compound  symmetry  theory  result
Ca6SSe3Te2  C2/m, monoclinic  PET-OMAD-S (machine-learned potential)  Voigt–Reuss–Hill shear modulus 30.67 GPa; Young's modulus (Voigt–Reuss–Hill average) 75.48 GPa; ν_VRH 0.230; longitudinal wave velocity of the polycrystalline aggregate 4.699 km/s; polycrystalline transverse sound velocity 2.781 km/s; elastic Debye temperature θD 306.9 K
ordered In0.75Al0.25P0.5Sb0.5  Pm, monoclinic  MACE-MPA-0 (machine-learned potential)  Voigt–Reuss–Hill shear modulus 23.61 GPa; Young's modulus (Voigt–Reuss–Hill average) 62.12 GPa; ν_VRH 0.316; empirical Vickers hardness estimate 3.564 GPa; longitudinal wave velocity of the polycrystalline aggregate 4.245 km/s; polycrystalline transverse sound velocity 2.203 km/s
Sr3MoO6  C2/m, monoclinic  DFT (PBEsol)  Voigt–Reuss–Hill shear modulus 34.78 GPa; Young's modulus (Voigt–Reuss–Hill average) 94.54 GPa; ν_VRH 0.359; longitudinal wave velocity of the polycrystalline aggregate 5.536 km/s; polycrystalline transverse sound velocity 2.596 km/s
BaRu2Cd  R-3m, rhombohedral  DFT (PBEsol)  Voigt–Reuss–Hill shear modulus 25.65 GPa; Young's modulus (Voigt–Reuss–Hill average) 69.32 GPa; elastic constant C11 188.5 GPa; elastic constant C12 122.3 GPa; elastic constant C13 15.61 GPa; elastic constant C33 100.2 GPa